r²SCAN+rVV10 run on InSbO2F4 (P2/c) finished: shear modulus of elasticity = 46 GPa, Young's modulus = 111 GPa
r²SCAN+rVV10 run on luzonite-type In3GaAs4 (P-43m) finished: shear modulus of elasticity = 32 GPa, Young's modulus = 82 GPa
r²SCAN+rVV10 run on ZnIn2Se4 (I-4) finished: shear modulus of elasticity = 20 GPa, Young's modulus = 51 GPa
r2SCAN meta-GGA run on Heusler Ru2TaAl (Fm-3m) finished: shear modulus of elasticity = 150 GPa, Young's modulus = 378 GPa